Calculated properties

DFT (r2SCAN) run on Cu3AlS4 in I-42m, #121, [001] axis strained uniaxially by +0.75% finished: average volume per atom = 17.9 Å³/atom
DFT (r2SCAN) run on ScAu3Al2 in P4/mmm, #123 (remark: doubtful) finished: ρλ along the c-axis = 13.65 10⁻¹⁶ Ω m²
PET-MAD-S 1.6 (machine-learned potential) run on Mg5ZnO6 in P4/mmm, #123, P = 4.5 GPa finished: average volume per atom = 9.1 Å³/atom
GLLB-SC run on Be2ZnHgSe4 in I-4 finished: reciprocal of the direction-averaged inverse hole effective mass = 0.341 m₀
PET-OMat-S (machine-learned potential) run on cubic perovskite MgTlF3, P = 2 GPa finished: average volume per atom = 13.9 Å³/atom
DFT-PBEsol run on Sc2SbAsSe6 in Pm, #6 finished: CBM effective mass = 0.81 m₀
hybrid DFT (HSE06) run on Ru2PtNi in Pmmm (remark: doubtful: it includes the strain energy of another functional's geometry) finished: formation energy from the elements = 0.18 eV atom⁻¹
DFT (LDA) run on Sr2CdSb2 in Cmc21 finished: calculated smallest direct gap = 0.556 eV
PET-OMat-S (machine-learned potential) run on Be2CuScTe4 in I-42m, #121 finished: compression modulus = 49 GPa
PET-OMAD-S (machine-learned potential) run on TiMo2 in Cmcm finished: average volume per atom = 15.3 Å³/atom
optB88-vdW run on VTaC in P2_1/m, #11, lattice fixed to that of TiTaC finished: density of electronic states g(E) within roughly 0.2 eV on either side of the Fermi level = 0.489 states/eV per atom
DFT-PBEsol run on NaAlS2 in P-4m2, #115 finished: CBM effective mass = 0.28 m₀
MS2 run on SbCu in P63/mmc finished: formation energy from the elements = -0.03 eV atom⁻¹
DFT (r2SCAN) run on Cr2FeCo3Ga2C2 in Fmmm, #69 finished: avg. distance from Fe to its 2 NNs = 1.907 Å
DFT (r2SCAN) run on Hf3NbPd8 in Immm, #71 finished: lowest optical phonon frequency at Γ (imaginary shown as negative) = 25.77 cm⁻¹
RPA@r2SCAN run on NbCdGa2 in P4/mmm, #123 finished: formation energy from the elements = -0.09 eV atom⁻¹
hybrid DFT (HSE06) run on HfTeH2 in R3m finished: formation energy from the elements = -0.62 eV atom⁻¹
r2SCAN+rVV10+SOC run on La4NiPt3Si4 in C2, #5 finished: density of electronic states g(E) within roughly 0.4 eV on either side of the Fermi level = 0.640 states/eV per atom
DFT (r2SCAN) run on Fe2Ni3Ag in P4/mmm (remark: doubtful: it relaxed to a cell whose proportions differ from the given one's by over 8%) finished: density of electronic states g(E) within roughly 0.2 eV on either side of the Fermi level = 0.665 states/eV per atom, spin polarization around the Fermi energy = -58.33 %, maximum local spin moment = 3.137 μB
DFT (r2SCAN) run on Ca2SSe in R-3m, #166, biaxially strained by -1.5% in the (0001) plane finished: out-of-plane strain ε_⊥ for the (0001) orientation = 1.042 %
hybrid DFT (HSE06) run on SrCdF4 in I4_1/a, #88 finished: formation energy from the elements = -3.19 eV atom⁻¹
SCAN run on Rh2ZnSi in P4/mmm, #123, lattice fixed to that of Rh2ZnAl finished: density of electronic states g(E) within roughly 0.2 eV on either side of the Fermi level = 0.322 states/eV per atom, average band velocity magnitude at E_F = 4.908 10⁵ m/s
MS2 run on Pd3Si2 in R-3m, #166 finished: density of electronic states g(E) within roughly 0.2 eV on either side of the Fermi level = 0.467 states/eV per atom
hybrid DFT (HSE06) run on Tl2HgSiSe4 in I-42m, #121, [110], [001] shear strain component = +2.4% (remark: without LO-TO splitting) finished: ω_max(Γ) = 408 cm⁻¹